DFT results

| Crystal | Symmetry | Case | Theory | Remark | Result |
|---|---|---|---|---|---|
| SiHCl3* dissociation to SiCl3* + H* on the Ni/Si termination of NiSi(111), EtCp-precovered at 1.9 nm⁻² | - | cell cross-section 1.54 nm^2 | RPBE//rev-vdW-DF2 | the saddle is mainly another motion than the bond's breaking; the clean surface's cell may differ in width | ΔEa,app (covered − clean), with gas-phase reference states -0.05 eV |
| monoclinic HfO2 | P21/c | Tc on Hf's site, charge 0, spin 3/2, about C1 symmetry | PBEsol on HSE06 geometries | - | total net spin on hafnium atoms 0.08 electrons; total net spin on oxygen atoms 0.65 electrons; total net spin on technetium atoms 2.27 electrons |
| hydroxylated anatase TiO2(001) slab with 4.7 terminally bound OH per nm² of surface | - | C atom (in C11H19O2Ti; bonded to 3 C and Ti; one of 5 alike) of the adsorbed product of the step O-Ti(C5Me5)(OMe)2* + H2O → O-Ti(C5Me5)(OH)(OMe)* + MeOH (earlier: Ti(C5Me5)(OMe)3 binds at O-H and loses OMe as MeOH), adsorption density 0.78 nm⁻² | r²SCAN+rVV10 | the real surface's full reconstruction is left out; the product may have lower forms | C-C bond length (min) 1.41 angstrom; C-C bond length (max) 1.49 angstrom; internuclear distance of the carbon-titanium bond 2.41 angstrom; height along the surface normal, measured from the adsorbate-free slab's topmost heavy atom 3.2 angstrom |
| Si | P63/mmc, #194 | cleavage along the (0001) plane, hex-diamond structure, cleavage through the 2.37 Å gap between atomic planes | DFT (r2SCAN) | - | maximum local magnetic moment at a rigid opening of 1.9 Å 0.22 μ_B; maximum local magnetic moment at a rigid opening of 2.6 Å 0.25 μ_B; maximum local magnetic moment at a rigid opening of 3.6 Å 0.26 μ_B; largest magnetic moment on any atom after complete rigid separation 0.26 μ_B |
| P penetration into Ru(10-10) | - | 1.4 P·nm⁻², most stable surface site → most stable 2.15–4.3 Å subsurface site | RPBE on rescaled rev-vdW-DF2 geometries | not checked against measurements; the saddle leads to a state with a displaced host atom | zero-point-exclusive overall barrier height 5.21 eV |
| aqueous [Ba(C2H7O7P2)(H2O)6]⁺ | - | dodecahedral, singlet, ligand bound by 2 phosphoryl O, protonated at alcohol O and phosphoryl O ×3; ligand, in any protonation state: 1-hydroxyethane-1,1-diphosphonate | B3LYP-D4/C-PCM with no outer waters | - | harmonic wavenumber of the highest-frequency mode 3851 1/cm |
| gas-phase dissociation Te(NEtMe)2⁻ → Te(NEtMe) + NEtMe⁻ | - | - | ωB97M-V//ωB97X-D3(BJ) | not checked against measurements | D(0 K) 1.56 eV |
| the gas-phase dissociation SbH(NEtMe)2⁻ → SbH(NEtMe) + NEtMe⁻ | - | - | ωB97M-V//ωB97X-D3(BJ) | not checked against measurements; the ion is at best metastable | D(0 K) 1.55 eV |
| PbZrO3 | Pbam | interstitial As | r²SCAN with HSE06 band edges | a lower state may be missing; the host's gap is unsure | charge-state transition level (3+/2+) referenced to the VBM 2.17 eV; charge-state transition level (3+/2+) under the CBM 1.68 eV; charge-state transition level (2+/-) referenced to the VBM 2.33 eV; charge-state transition level (2+/-) under the CBM 1.53 eV; charge-state transition level (-/3-) referenced to the VBM 2.82 eV; charge-state transition level (-/3-) under the CBM 1.03 eV |
| In-Ga-O in the amorphous phase (In:Ga at. ratio 1:5) | - | Ga atom (bonded to 5 O; 3.52 Å from the defect) at an O vacancy holding one H (charge -1; as H on metal; the missing O was bonded to 1 In and 2 Ga; nearest metals Ga at 1.7 Å, In at 1.8 Å, Ga at 2.2 Å, Ga at 3.2 Å and Ga at 3.3 Å) | DFT (r2SCAN) | such values missed their lab check; a learned potential made the glass; metals trap two of the electrons, and in HSE06 such forms are almost never as stable as charge +1 | C_Q (e²qQ/h) of ⁷¹Ga 17.4 MHz; quadrupolar asymmetry 0.37 |
| zincblende GaAs | F-43m, #216 | platinum dopant on a gallium site, charge +1, spin 1, about Cs symmetry, nucleus: As with 1 Pt at 2.44 Å and 3 Ga at 2.47 to 2.48 Å, 2.44 Å from the atom with the most spin | DD-PBE0 on HSE06 geometries | the ground state is unsure; sensitive to the k-mesh | ⁷⁵As nuclear quadrupole coupling constant 27.4 MHz; ∫(ρ↑ − ρ↓) dV over the atom's Voronoi cell 0.233 electrons |
| SiO2(101) (α-cristobalite, 4.9 single silanols/nm²) | - | band of the O-H stretch of hydrogen-bonded OH bonded to Si (one mode per cell) at the reacting site before the step O-MoCl4* + H2O → O-MoCl3(OH)* + HCl (earlier: MoCl5 binds at O-H and loses Cl as HCl), supercell cross-section 1.6 nm² | r²SCAN+rVV10 | - | avg. bond length (stretching bonds) 0.969 angstrom; longitudinal Cartesian force constant between the bonded atoms 45.4 eV/Å²; hydrogen-bonded H···Cl separation 2.28 angstrom |